According to r2SCAN+rVV10, CsPaAs₂ [R3̄m, no. 166] has an electron band mass of 9.20 m₀. At the r2SCAN + spin-orbit coupling level, YAgS2 [Pnma] shows a VB spin splitting of 0.00 meV, a valence-band spin-splitting constant of 0.00 eV Å, a conduction-band spin splitting Δc of 0.00 meV and a conduction-band spin-splitting coefficient α of 0.00 eV Å. At the r2SCAN+rVV10 level, Ba₂GeSe₂S₂ [P2₁/m, no. 11] shows a Pugh ratio (K/G) of 2.27, a compressional wave velocity of 3.26 km s⁻¹, a shear wave velocity of 1.72 km s⁻¹, an average elastic wave velocity vm of 1.92 km s⁻¹, a Debye temperature TD of 186 K and a minimum phonon thermal conductivity of 0.40 W/(m K). At the r2SCAN+U level, CsHgUBr6 [P-31c] shows an average Bader volume of Cs of 44.1 Å^3, an average Bader volume of Hg of 44.5 Å^3, an average Bader volume of U of 18.8 Å^3 and an average Bader volume of Br of 41.4 Å^3. At the r2SCAN+rVV10 level, BaMgSnAs2 [Cmc21] shows an effective electron mass in the a direction of 0.15 m₀, a me* along b of 1.3 m₀ and an electron mass parallel to the c-axis of 2.9 m₀. According to r²SCAN, Y₂Nb₄Al₃C₃ [C2/c, no. 15] has an Y 4d PDOS per atom integrated over occupied states of 2.0, an occupied Y 4d band centre relative to EF of -2.58 eV, a Nb 4d PDOS per atom integrated over occupied states of 4.1, an occupied Nb 4d band centre relative to EF of -2.94 eV, an Al 3p PDOS per atom integrated over occupied states of 2.3 and an occupied Al 3p band centre relative to EF of -2.81 eV. According to HSE06, Cs3CeSb2Te6 [C2/m] has a calculated Eg (direct) of 2.04 eV. According to r²SCAN, Ca₅Sn₂Sb [I4/mcm, no. 140] has a maximum integrated spin magnetization within an atomic sphere of 0.05 μB.